* rhombohedral Li4Pb3O8 (space group R-3m): r2SCAN shifted to the HSE06 gap computed onset energy in excess of the band gap Eg 0.63 eV, direct-transition absorption onset at α = 10 × 10⁴ cm⁻¹ 3.63 eV, absorption coefficient at 589 nm from direct transitions 0.00 per μm, photovoltaic efficiency limit of a 0.5 μm film from direct optical transitions 3.9 %
* tetragonal Sr2Mg4Zn3Ga (space group P-4m2): r²SCAN wavelength of the dip in reflectivity 400 nm, R at the reflectance dip 57 %
* monoclinic AuAl (space group P21/m): r²SCAN incompressibility 117 GPa
* monoclinic CsLuCuSe3 (space group P21/m): HSE computed bandgap 0.00 eV
* ScHf3P4 (space group P2/c): r²SCAN scandium electric field gradient (Vzz) -0.26 ×10²¹ V/m², EFG asymmetry (Sc) 0.23, unsigned quadrupole coupling constant (QCC) of Sc 1.40 MHz, highest pure quadrupole resonance frequency of scandium 0.298 MHz
* C9H13ClNO2P (space group P-1): r2SCAN+rVV10 shifted to the HSE06 gap static index of refraction (electronic only) 1.68, electronic dielectric constant 2.81, index of refraction at 589 nm 1.70, optical anisotropy Δn in the long-wavelength limit 0.201, birefringence value (Δn) at λ = 589 nm 0.224, Abbe number Vd 33
* tetragonal SbOF3 (space group P42/mnm): r2SCAN+rVV10 shifted to the HSE06 gap static index of refraction (electronic only) 1.60, electronic dielectric constant 2.57, index of refraction at 589 nm 1.62, optical anisotropy Δn in the long-wavelength limit 0.076, birefringence value (Δn) at λ = 589 nm 0.079, Abbe number Vd 47
* Hf2Ni2Pd2InAl (space group P-4m2): r²SCAN imaginary part of the interband dielectric function at 3 eV 11, imaginary part of the interband dielectric function at 5 eV 12